clean copper (111) versus OH-terminated amorphous SiO2 (4.1 OH/nm²), initial uptake of HfI4 after the inhibitor bis(dimethylamino)dimethylsilane (100 Pa; a full layer wherever it stays), precursor at 10 Pa
functional: transition-state theory on optB88-vdW//r2SCAN+rVV10 (no better than guessing on published processes)
remark: r2SCAN+rVV10 missed its lab check on sticking probabilities; first steps on ideal surfaces, not a film's selectivity; one patch of a glass that a learned potential made; the reference surface relaxed to a lower form; the slab has a lower form; this approach missed its lab check on selectivity; uptake on Cu(111) may be too high; uptake on SiO2 may be too high
log10(R_Cu(111)/R_SiO2) for uptake at 150 °C: 4.6
log10(R_Cu(111)/R_SiO2) for uptake at 250 °C: 4.7
log10(R_Cu(111)/R_SiO2) for uptake at 350 °C: 4.1